DFT results

When CoNiSi<sub>4</sub> (#59) ((100)-plane biaxial strain: +3%, cell clamped out of plane) is calculated with r2SCAN, the mean nearest-neighbour distance is 2.335 angstrom, the shortest bond length from Co to its first coordination sphere is 2.328 angstrom and the distance from Co to its farthest first-shell neighbor is 2.358 angstrom. We ran PBEsol on Fe<sub>2</sub>CoPdNi<sub>4</sub> (#123) (in the unit cell of Fe<sub>2</sub>PtPdNi<sub>4</sub>) and found that its mean nearest-neighbour distance is 2.521 angstrom and its ⟨d<sub>NN</sub>⟩ (Co site, 12-fold coordination) is 2.526 angstrom. When LaAg<sub>2</sub>O<sub>4</sub> (#88) (in the unit cell of LaCu<sub>2</sub>O<sub>4</sub>) is calculated with r2SCAN, the mean nearest-neighbour distance is 2.039 angstrom and the ⟨d<sub>NN</sub>⟩ (Ag site, 4-fold coordination) is 1.995 angstrom. When Co2Ni3 (I4/mmm) is calculated with PBEsol (remark: doubtful), the mean nearest-neighbour distance is 2.431 angstrom and the unit-cell edge length c is 17.54 angstrom. When Ba2MgSe2F2 (P-4m2) (on the lattice of Ba2CdSe2F2) is calculated with r2SCAN, the mean nearest-neighbour distance is 2.642 angstrom and the ⟨d<sub>NN</sub>⟩ (Mg site, 4-fold coordination) is 2.643 angstrom. We ran HSE06 on Ga<sub>2</sub>SiSe (#122) (+4.5% shear deformation between [100] and [001]) and found that its mean nearest-neighbour distance is 2.415 angstrom and its distance from Ga to its farthest first-shell neighbor is 2.587 angstrom. We ran r2SCAN+D3(BJ) on ordered HfS<sub>1.2</sub>Te<sub>0.8</sub> (#156) ((0001)-plane biaxial strain: +2.25%, cell clamped out of plane) and found that its mean nearest-neighbour distance is 2.646 angstrom, its shortest bond length from Hf to its first coordination sphere is 2.547 angstrom and its distance from Hf to its farthest first-shell neighbor is 2.585 angstrom. We ran r2SCAN+D3(BJ) on trigonal Se (P3121) (+4.5% uniaxial strain along [11-20], other dimensions held) and found that its mean nearest-neighbour distance is 2.379 angstrom, its shortest bond length from Se to its first coordination sphere is 2.379 angstrom and its distance from Se to its farthest first-shell neighbor is 2.382 angstrom. We ran r2SCAN on HgCoS2 (P63/mmc) (on the lattice of AuCoS2) and found that its mean nearest-neighbour distance is 2.256 angstrom and its ⟨d<sub>NN</sub>⟩ (Hg site, 2-fold coordination) is 2.377 angstrom. We ran r2SCAN on HfRuFeGe (F-43m) (on the lattice of TiRuFeGe) and found that its mean nearest-neighbour distance is 2.560 angstrom and its ⟨d<sub>NN</sub>⟩ (Hf site, 8-fold coordination) is 2.560 angstrom. We ran r2SCAN on Ga<sub>6</sub>AlN<sub>2</sub>As<sub>5</sub> (#8) (in the unit cell of Ga<sub>6</sub>AlN<sub>2</sub>P<sub>5</sub>) and found that its mean nearest-neighbour distance is 2.167 angstrom and its ⟨d<sub>NN</sub>⟩ (As site, 4-fold coordination) is 2.348 angstrom. We ran r2SCAN on VSiP (#129) (in the unit cell of TaSiP) and found that its mean nearest-neighbour distance is 2.554 angstrom and its ⟨d<sub>NN</sub>⟩ (V site, 9-fold coordination) is 2.640 angstrom. When SrRh<sub>6</sub>Sn<sub>3</sub>As (#187) (+6.75% shear deformation between [11-20] and [1-100]) is calculated with r2SCAN, the mean nearest-neighbour distance is 2.605 angstrom, the shortest bond length from As to its first coordination sphere is 2.448 angstrom and the distance from As to its farthest first-shell neighbor is 2.580 angstrom. We ran r2SCAN on Hf<sub>2</sub>InSi<sub>2</sub> (#71) (in the unit cell of Hf<sub>2</sub>AlSi<sub>2</sub>) and found that its mean nearest-neighbour distance is 2.504 angstrom and its ⟨d<sub>NN</sub>⟩ (In site, 4-fold coordination) is 2.534 angstrom. When Ti<sub>4</sub>PbSn (#187) (in the unit cell of Ti<sub>4</sub>GaSn) is calculated with r2SCAN, the mean nearest-neighbour distance is 2.693 angstrom and the ⟨d<sub>NN</sub>⟩ (Pb site, 11-fold coordination) is 2.880 angstrom. When MnAl (#123) (up-up-down spin configuration) is calculated with PBEsol, the mean nearest-neighbour distance is 2.579 angstrom. When RhNiAgTi<sub>3</sub> (#38) (in the unit cell of RhNiAgAl<sub>3</sub>) is calculated with r2SCAN, the mean nearest-neighbour distance is 2.524 angstrom and the average distance from the Ti site to the atoms in its nearest-neighbour shell is 2.758 angstrom. We ran PBEsol on Ru<sub>2</sub>Ir<sub>9</sub>Co (#123) ((001)-plane biaxial strain: +2.4%, cell clamped out of plane) and found that its mean nearest-neighbour distance is 2.701 angstrom, its shortest bond length from Co to its first coordination sphere is 2.701 angstrom and its distance from Co to its farthest first-shell neighbor is 2.748 angstrom. When ordered GeTe<sub>0.5</sub>S<sub>1.5</sub> (#5) (uniaxial [010] strain of +1%, laterally clamped) is calculated with HSE06, the mean nearest-neighbour distance is 2.288 angstrom, the shortest bond length from Ge to its first coordination sphere is 2.231 angstrom and the distance from Ge to its farthest first-shell neighbor is 2.242 angstrom. When Sc<sub>5</sub>Ge<sub>3</sub> (#193) (uniaxial [1-100] strain of +2.4%, laterally clamped) is calculated with r2SCAN, the mean nearest-neighbour distance is 2.771 angstrom, the shortest bond length from Ge to its first coordination sphere is 2.732 angstrom and the distance from Ge to its farthest first-shell neighbor is 3.435 angstrom. We ran r2SCAN on Pd3Al (Pm-3m) (on the lattice of Pd3Sn) and found that its mean nearest-neighbour distance is 2.834 angstrom and its ⟨d<sub>NN</sub>⟩ (Al site, 12-fold coordination) is 2.834 angstrom. We ran PBEsol on CuMnGaS<sub>3</sub> (#1) (magnetic ordering: 90° spiral) and found that its mean nearest-neighbour distance is 2.276 angstrom. We ran r2SCAN on W2Co3Ag3 (Amm2) (+2.25% shear strain between [100] and [001]) and found that its mean nearest-neighbour distance is 2.459 angstrom, its shortest bond length from Ag to its first coordination sphere is 2.614 angstrom and its distance from Ag to its farthest first-shell neighbor is 2.972 angstrom. We ran PBEsol on Ca<sub>4</sub>FeNi<sub>2</sub>C<sub>5</sub> (#12) ((001)-plane biaxial strain: +3%, cell clamped out of plane) (remark: not the ground state) and found that its mean nearest-neighbour distance is 1.909 angstrom, its shortest bond length from Ca to its first coordination sphere is 2.583 angstrom and its distance from Ca to its farthest first-shell neighbor is 3.251 angstrom. When Nb<sub>2</sub>Ga<sub>3</sub> (#63) (in the unit cell of Hf<sub>2</sub>Ga<sub>3</sub>) is calculated with PBEsol, the mean nearest-neighbour distance is 2.608 angstrom and the average distance from the Nb site to the atoms in its nearest-neighbour shell is 2.950 angstrom. When Ag<sub>2</sub>SiSe<sub>3</sub> (#9) (in the unit cell of Ag<sub>2</sub>SiS<sub>3</sub>) is calculated with HSE06, the mean nearest-neighbour distance is 2.314 angstrom and the average distance from the Se site to the atoms in its nearest-neighbour shell is 2.359 angstrom. When LuCl<sub>3</sub> (#176) (in the unit cell of NpCl<sub>3</sub>) is calculated with PBEsol, the mean nearest-neighbour distance is 2.811 angstrom and the ⟨d<sub>NN</sub>⟩ (Lu site, 9-fold coordination) is 2.827 angstrom. We ran PBEsol on Hf<sub>2</sub>FeAl (#123) (magnetic ordering: 120° spiral) and found that its mean nearest-neighbour distance is 2.746 angstrom. When Al<sub>5</sub>N<sub>2</sub>As<sub>3</sub> (#160) (in the unit cell of Ga<sub>5</sub>N<sub>2</sub>As<sub>3</sub>) is calculated with r2SCAN, the mean nearest-neighbour distance is 2.154 angstrom and the average distance from the Al site to the atoms in its nearest-neighbour shell is 2.275 angstrom. We ran r2SCAN on MgAl<sub>2</sub>PbO<sub>6</sub> (#146) (in the unit cell of MgAl<sub>2</sub>GeO<sub>6</sub>) and found that its mean nearest-neighbour distance is 1.857 angstrom and its ⟨d<sub>NN</sub>⟩ (Pb site, 6-fold coordination) is 2.145 angstrom. When VTiTaB<sub>3</sub> (#44) (in the unit cell of VTiTaC<sub>3</sub>) is calculated with r2SCAN, the mean nearest-neighbour distance is 2.129 angstrom and the ⟨d<sub>NN</sub>⟩ (B site, 6-fold coordination) is 2.165 angstrom. We ran r2SCAN on LaAlO₃ (R3̄c, no. 167) (constrained to the LaCrO₃ lattice) and found that its mean nearest-neighbour distance is 2.072 angstrom and its ⟨d<sub>NN</sub>⟩ (Al site, 6-fold coordination) is 1.958 angstrom.